Computed values

Crystal  System  Method  Remark  Stable charge across the gap of Si [e]
an O vacancy with added 2 Cl near the interface of SiO2 on Si(001) (model 2)  0.8 Å into the Si from interface 1  DFT (r2SCAN)  one site in one model; shallow levels aren't counted; includes a wider rearrangement of the stack  0.00
silicon vacancy with 2 added hydrogen atoms near the interface of HfSiO4 on silicon(001)  3.1 Å into the Si from interface 1, the upper (001) face of Si against HfSiO4  HISS  one site in one model; shallow levels aren't counted; includes a wider rearrangement of the stack  0.00
near-interface B_Si in the Si4O5N2/Si(001) system  3.5 Å into the Si from interface 1  TASK  one site in one model; shallow levels aren't counted  -1
O_i in the interfacial region of HfO2 on Si(001)  0.6 Å into the Si from interface 2, the lower (001) face of Si against HfO2, bonded to 2 Si at charge 0, bonded to 1 Hf + 1 Si at charge -2  TASK  one site in one model; shallow levels aren't counted  0.00